1. trigonal CdZnSe2(11-20) slab (P3m1, no. 156), 4.1 Å slab: PET-MAD-S 1.6 (machine-learned potential) surface energy σ 0.29 J/m2
2. Ga3P2Sb (Imm2), (010) surface, 12.2 Å film: PBEsol ionization potential 4.58 eV
3. orthorhombic SnSiO4(100) slab (Pmn21, no. 31), 6.0 Å slab: RPBE (remark: doubtful: it includes the strain energy of another functional's geometry) surface energy σ 0.35 J/m2
4. cubic Cd3ZnS4 (P-43m, no. 215), In-for-Cd substitution (In_Cd), sublattice concentration 1/12: LDA calculated largest eigenvalue gap in the neighborhood of the Fermi level 1.042 eV, calculated energy gap between occupied and unoccupied states 0.000 eV
5. monoclinic Hg2ZnTe3 (C2, no. 5), neutral interstitial O (O_i), 24-atom supercell, referenced to the pure elements: r²SCAN+rVV10 (remark: doubtful: it includes the strain energy of another functional's geometry) ΔEf -1.11 eV
6. tetragonal CoNiSi4(110) slab (I41/amd, no. 141), 3.8 Å slab: PBEsol average nearest-neighbor distance 2.285 Å, slab thickness between the outermost nuclei 2.067 Å, shortest interatomic contact 2.272 Å
7. monoclinic MgCd2S2Se (Cm, no. 8), neutral vacant Mg site (Vac_Mg), biaxial ε∥ = -2.4%, (11-20) plane in the ordered lattice's basis, cell size 24 atoms, μi at pure-element values: PET-OMat-S (machine-learned potential) ΔEf 5.14 eV
8. monoclinic GaAl2As2P(010) slab (Cm, no. 8), 4.0 Å slab: AM05 (remark: doubtful: it includes the strain energy of another functional's geometry) surface energy σ 0.59 J/m2